DFT results

At the r2SCAN on r2SCAN+rVV10 geometries level, reacted SiH3(NMe2) (split into C2H8NSi (on O) and H (on Si)) on dried amorphous SiO2, with strained, exposed Si and 1.4 free OH per nm² (coverage 0.69 per nm²) (remark: one small patch, and a learned potential made the glass; the surface is metastable, as it has a lower form; other products may be lower) shows an adsorbate-induced vacuum level shift relative to the adsorbate-free surface of -0.40 eV.